SG4 predicts that v_C⁰ (next to 3 Nb and 1 Si) in Ti2NbSi2C5 in P3m1, #156 (30-atom cell) has a density of states N(E) averaged over approximately E_F ± 0.4 eV of 0.340 states/eV per atom.

GGA-PBEsol gives As_P in ZnPd5P in P4/mmm, #123 (1 in 4) a density of states N(E) averaged over approximately E_F ± 0.4 eV of 0.486 states/eV per atom.

r²SCAN+D3(BJ) predicts that Ta6S11Br in P31m, #157 (close pair) has a density of states N(E) averaged over approximately E_F ± 0.4 eV of 0.524 states/eV per atom.

r²SCAN predicts that v_La⁰ in Al2La6O in Fm-3m, #225 (36-atom cell) has a density of states N(E) averaged over approximately E_F ± 0.4 eV of 0.965 states/eV per atom.

HSE12s gives a neutral Y vacancy in Y3Rh3In2 in P63/mcm (32-atom cell) a density of states N(E) averaged over approximately E_F ± 0.4 eV of 0.506 states/eV per atom.

TM predicts that Ga3Pd4Ca2Si in P-4m2, #115 has a density of states N(E) averaged over approximately E_F ± 0.4 eV of 0.433 states/eV per atom.

HSE gives Ca_i⁰ in LaMg4Ca3 in P4/mmm, #123 (32-atom cell) a density of states N(E) averaged over approximately E_F ± 0.4 eV of 0.680 states/eV per atom.

HSEsol predicts that a neutral Al-on-Ru antisite (next to 4 Al, 4 Nb and 6 Ru) in NbRu4CuAl4 in Amm2 (40-atom cell) has a density of states N(E) averaged over approximately E_F ± 0.4 eV of 0.238 states/eV per atom.

GGA-PBEsol predicts that Au4Nb11Ca in Cc, #9 (far pair) has a density of states N(E) averaged over approximately E_F ± 0.4 eV of 1.002 states/eV per atom and a pair binding energy (negative = bound) of -0.032 eV.

r²SCAN predicts that Pt_Ni in Ni2Co3Fe3 in R-3m, #166 (12.5% Pt) has a density of states N(E) averaged over approximately E_F ± 0.4 eV of 0.878 states/eV per atom, a spin polarisation in the vicinity of the Fermi level of -68.59 %, a total spin magnetic moment of the cell of 61.1 μ_B and a max. atomic spin moment m_s of 2.966 μ_B.

In experiments on Co2MnSi (Fm-3m), the ordered moment is 3.6 μB (L21, for Mn). BEEF-vdW gives Heusler Co2MnSi a density of states N(E) averaged over approximately E_F ± 0.4 eV of 0.345 states/eV per atom, a spin polarisation in the vicinity of the Fermi level of 83.47 % and a max. atomic spin moment m_s of 3.014 μ_B.

r²SCAN-L gives NbMoPt4 in Pmmm a density of states N(E) averaged over approximately E_F ± 0.4 eV of 0.620 states/eV per atom.

r²SCAN predicts that Nb_Ta (next to 8 Co and 4 Ru) in Co3Ru3Ta2 in P-4m2, #115 (1 in 8) has a density of states N(E) averaged over approximately E_F ± 0.4 eV of 1.019 states/eV per atom.

HSE12s predicts that Ni substituting for Al (5-fold site) in La2Ag2Al3 in C2/m (1 in 12) has a density of states N(E) averaged over approximately E_F ± 0.4 eV of 0.536 states/eV per atom.

r²SCAN+rVV10 predicts that Te_Nb⁰ in NbTe5 in Cmcm, #63 (36-atom cell) has a density of states N(E) averaged over approximately E_F ± 0.4 eV of 0.390 states/eV per atom.

GGA-PBEsol gives v_In⁰ (site 2 of 2) in Al2In3As5 in C2/m, #12 (30-atom cell) a density of states N(E) averaged over approximately E_F ± 0.4 eV of 0.496 states/eV per atom.